Crystal & Case & Method & Remark & Result \\
\hline
4H-SiC & Cl_C-Ti_Si associate, 4H polytype, charge +2, spin 1/2, on the quasi-cubic site of C and the quasi-cubic site of Si, about Cs symmetry, nucleus: C with 4 Si at 1.86 to 1.89 Å, 4.02 Å from the atom with the most spin, mean of 2 alike & HSE06 & - & carbon-13 contact hyperfine coupling 12.8 MHz; b(¹³C) (where A∥ = a + 2b) 1.01 MHz; spin-up minus spin-down electron count in the atom's Voronoi cell 0.010 electrons; integrated s spin density inside the atomic PAW sphere 0.002 electrons; p contribution to the site's PAW-sphere spin magnetisation 0.004 electrons \\
cubic diamond (C) & B_C-S_C associate, charge 0, spin 1/2, about Cs symmetry, nucleus: C with 4 C at 1.52 to 1.55 Å, 3.92 Å from the atom with the most spin, mean of 2 alike & r²SCAN on HSE06 geometries & in a test radical the isotropic part was over 25% off the all-electron value & carbon-13 contact hyperfine coupling 25.7 MHz; b(¹³C) (where A∥ = a + 2b) 1.45 MHz \\